Task: estimate the GGA-PBEsol result for ScGaAlN3 (P3m1).
Answer: wavenumber of the lowest-lying optical phonon at the Brillouin zone centre (negative if imaginary) 134.7 cm⁻¹, average high-frequency dielectric constant 8.011 and polarization-averaged long-wavelength refractive index 2.830

Q: What does AM05 give for Sc3SnGe (Pm-3m)?
A: The heat of formation is -0.42 eV/atom.